Calculated properties

tetragonal HfNi4Si2 [P42/mnm], neutral Hf-on-Ni antisite, periodic cell with 28 atoms / AM05 / density of states within about 0.4 eV of the Fermi energy 0.686 states/eV per atom
tetragonal MgIn2Ga2 [P4/mbm], Tl substitutional on In, 1 out of 12 / TM / density of states within about 0.4 eV of the Fermi energy 0.447 states/eV per atom
Pt4S3Se5 [Pm] / rVV10 / density of states within about 0.4 eV of the Fermi energy 0.230 states/eV per atom
monoclinic ZrTi2SnSe8 [C2/m], neutral missing Se atom (next to 1 Sn, 1 Ti and 1 Zr), periodic cell with 36 atoms / HSE12s / density of states within about 0.4 eV of the Fermi energy 0.066 states/eV per atom
rhombohedral Sn2Te3 [R-3m] / rVV10 / density of states within about 0.4 eV of the Fermi energy 0.576 states/eV per atom
rhombohedral WTi2VC4 [R-3m], neutral missing C atom (next to 3 Ti and 3 V), periodic cell with 32 atoms / TM / density of states within about 0.4 eV of the Fermi energy 0.389 states/eV per atom
cubic Fe13Ge3 [Pm-3m], Pd substitutional on Fe (site 4 of 4), 7.69% Pd substitution / BLYP / density of states within about 0.4 eV of the Fermi energy 0.791 states/eV per atom / degree of spin polarisation around EF -29.30 % / net spin magnetic moment per cell 27.22 μB / maximum local spin moment 2.639 μB
tetragonal Sc2Ga2Al [P4/mbm] / HISS / density of states within about 0.4 eV of the Fermi energy 0.356 states/eV per atom